Formula  Symmetry  System  Method  Closest germanium–aluminum distance, charge state +1 [Å]  Displacement of Ge from the lattice site in charge state +1 [Å]  Closest germanium–aluminum distance, charge state 0 [Å]  Displacement of Ge from the lattice site in charge state 0 [Å]  Closest germanium–aluminum distance, charge state -1 [Å]  Displacement of Ge from the lattice site in charge state -1 [Å]
InAlP2  P-4m2  Ge on the P site  DD-RSH-CAM  2.47  0.26  2.45  0.14  2.43  0.04